Computed values

[DD-PBE0 on HSE06 geometries] zinc-blende GaP, missing P atom adjacent to interstitial H, charge +1, spin 1/2, about Cs symmetry, nucleus: P with 4 Ga at 2.35 to 2.38 Å, 2.37 Å from the atom with the most spin, mean of 2 alike (remark: this charge is never the stable one; the isotropic part lacks core polarization): A_iso(³¹P) = 40.9 MHz, ³¹P anisotropic hyperfine coupling constant b (A∥ = a + 2b) = 7.42 MHz
[r²SCAN on HSE06 geometries] cubic InP in F-43m, cubic, missing P atom adjacent to interstitial H, charge +1, spin 1/2, about Cs symmetry, nucleus: P with 4 In at 2.54 to 2.56 Å, 2.56 Å from the atom with the most spin, mean of 2 alike (remark: this charge is never the stable one; the isotropic part lacks core polarization): A_iso(³¹P) = 133 MHz, ³¹P anisotropic hyperfine coupling constant b (A∥ = a + 2b) = 23.0 MHz